compound  space group  system  method  result
monoclinic BaH4O2BrCl  Cm  -  PBEsol  ε(0) 4.6
Zr3SeS2  R32  -  HSE06  calculated energy gap 0.00 eV
rhombohedral YIn2ScN4  R3m  -  DD-RSH-CAM  calculated min. direct gap 2.485 eV
trigonal Nb2SrBa3O9  P-3m1  under biaxial strain of -1.5% in the (10-10) plane  SCAN0  calculated energy gap 5.60 eV